[an independent-particle absorption spectrum (r2SCAN+U, shifted to HSE06's gap)] monoclinic divanadium trioxide [P2_1/m], gap: HSE06, wavelength: 589, thickness: 500: calculated height of the onset of absorption above the band gap = 0.51 eV, spread of the onset of absorption between polarisations = 0.51 eV, absorption coefficient at 589 nm = 3.00 per μm, limiting solar efficiency of a film 500 nm thick = 13.6 %, refractive index at 589 nm = 2.56, birefringence at 589 nm = 1.065
[an independent-particle absorption spectrum (r2SCAN+rVV10, shifted to G0W0's gap)] hexagonal tripotassium phosphide [P6_3/mmc], gap: G0W0, wavelength: 589, thickness: 500: calculated height of the onset of absorption above the band gap = 0.11 eV, refractive index at 589 nm = 2.72, birefringence at 589 nm = 0.111